Computed values

compound  system  functional  remark  result
Ga interstitial in a-W2N  optimized from starting points in the largest free-volume pockets, avg. over sites  RPBE on r2SCAN geometries  the same calculation in r2SCAN missed its lab check; a learned potential made the glass; some hops end in hardly any well; the glass settled further at some sites; single hops understate the barrier to diffusion  minimum migration energy for one hop 0.93 eV; E_sol at the saddle point of the easiest hop, referenced to bulk Ga 1.41 eV
gas-phase dissociation IrCp(CO)(PH3)⁻ → Ir(CO)(PH3)⁻ + Cp  -  ωB97M-V//ωB97X-D3(BJ)  not checked against measurements; the ion is at best metastable; a dipole-bound anion wouldn't show in this basis  0 K dissociation energy 2.75 eV